First-principles data

Crystal, System, Method, Remark, Quadrupole coupling C_Q of ²H [MHz], Field-gradient asymmetry η
amorphous InGaZnO4 of low density (5.24 g/cm³), "H atom (of a hydroxyl; nearest O at 0.984 and 1.83 Å; its O has In at 2.14 Å (which has 5 O), In at 2.16 Å (5 O), Zn at 2.26 Å (5 O)) at interstitial H (charge +1; as a hydroxyl; nearest metals In at 2.6 Å, Zn at 2.6 Å, Ga at 2.7 Å, In at 2.8 Å and Zn at 2.8 Å)", r²SCAN, "such values missed their lab check, which had only other elements; a learned potential made the glass", 0.239, 0.03